Calculated properties

compound; space group; system; method; remark; result
Ni2Al3; P-3m1, no. 164; D5₁₃ (Ni2Al3 prototype); r2SCAN meta-GGA; -; "Bader charge of Ni on the site beside 8 Al and 3 Ni -2.66 e; Bader charge of Al on the site beside 6 Ni and 6 Al 1.83 e; Bader charge of Al on the site beside 5 Ni and 6 Al 1.74 e"
additional nickel atom in the amorphous Y2O3 matrix; -; defect charge +1, ensemble average over cells; r2SCAN meta-GGA; a learned potential made the glass; "Q_Bader(Ni) at the saddle point of the migration path 0.60 e; total magnetic moment at the transition state of migration 1 μB; closest-atom distance from Ni in the transition-state configuration for migration 1.83 Å; E_strain of the glass (transition state of migration) 0.07 eV"